LiSbN2 (space group R-3m) by DFT-r2SCAN → shear elastic modulus 77 GPa, elastic modulus 189 GPa